DFT results

Formula, Symmetry, System, Functional, Remark, Result
Zr₄AuIn₃, "P4/mmm, No. 123", "neutral Au on the In site (Au_In) (site 1 of 2), simulation box of 32 atoms", DFT (PBEsol), -, average DOS within approximately ±0.4 eV of the Fermi level 0.720 states/eV per atom
ω-tungsten diboride, -, "F incorporated on the B sublattice (F_B) (site 3 of 3), 1 of 32 replaced", DFT (PBEsol), -, average DOS within approximately ±0.4 eV of the Fermi level 0.260 states/eV per atom
WMoRuNi, "Pmmm, No. 47", "neutral W on the Ni site (W_Ni), simulation box of 32 atoms", hybrid DFT (HSE06), -, average DOS within approximately ±0.4 eV of the Fermi level 0.520 states/eV per atom
Zr₂PdNiGe₄, "Pm, No. 6", -, SCAN+rVV10, -, average DOS within approximately ±0.4 eV of the Fermi level 0.369 states/eV per atom
gamma-trititanium pentoxide, -, "N incorporated on the O sublattice (N_O) (site 1 of 3), 1 of 20 replaced", DFT (PBEsol), -, average DOS within approximately ±0.4 eV of the Fermi level 0.618 states/eV per atom
Sc₄AuGa₃, "P4/mmm, No. 123", "neutral Au on the Ga site (Au_Ga) (site 1 of 2), simulation box of 32 atoms", hybrid DFT (HSE06), -, average DOS within approximately ±0.4 eV of the Fermi level 0.401 states/eV per atom
MgPt₄PdSb, "P4/mmm, No. 123", "neutral Pt-site vacancy (V_Pt), simulation box of 28 atoms", LAK, -, average DOS within approximately ±0.4 eV of the Fermi level 0.393 states/eV per atom
NbWS₂Se₂, "Cm, No. 8", "neutral S-site vacancy (V_S) (site 4 of 4), simulation box of 24 atoms", DFT (LDA), -, average DOS within approximately ±0.4 eV of the Fermi level 0.508 states/eV per atom
Sc₂Co₃Al, "R3̄m, No. 166", -, AM05+SOC, -, average DOS within approximately ±0.4 eV of the Fermi level 1.260 states/eV per atom
Ru₃Rh₄Co₇, "P3m1, No. 156", -, DFT (r2SCAN), -, average DOS within approximately ±0.4 eV of the Fermi level 0.989 states/eV per atom; spin polarization near the Fermi level -19.97 %; largest local magnetic moment (spin contribution) 1.974 μ_B
MnFeCu₂Te₄, "P4̄2m, No. 111", -, PBEsol+SOC, not the ground state, average DOS within approximately ±0.4 eV of the Fermi level 0.732 states/eV per atom; largest local magnetic moment (spin contribution) 3.092 μ_B; magnitude of the largest atomic orbital magnetic moment 0.194 μ_B
WMn₂, "P6₃/mmc, No. 194", "Fe incorporated on the Mn sublattice (Fe_Mn) (site 1 of 2), 1 of 24 replaced", DFT (LDA), -, average DOS within approximately ±0.4 eV of the Fermi level 1.245 states/eV per atom
Zr₂PtSi₂, "Immm, No. 71", "neutral Pt on the Si site (Pt_Si), simulation box of 35 atoms", rMS-RPBEl, -, average DOS within approximately ±0.4 eV of the Fermi level 0.531 states/eV per atom
Mg₉Si₅, "P6₃/m, No. 176", "Mo incorporated on the Mg sublattice (Mo_Mg) (11-fold site), 1 of 18 replaced", DFT (LDA), -, average DOS within approximately ±0.4 eV of the Fermi level 0.294 states/eV per atom
NbWTi4Si2C8, Pm, -, MN15-L, -, average DOS within approximately ±0.4 eV of the Fermi level 0.291 states/eV per atom
Hf₂CoNi, "P4/mmm, No. 123", "Ti incorporated on the Hf sublattice (Ti_Hf), 1 of 16 replaced", hybrid DFT (HSE06), "doubtful: the cells may differ in a second way, such as a distortion that only some of them made, so their differences needn't come from the stated change", average DOS within approximately ±0.4 eV of the Fermi level 0.588 states/eV per atom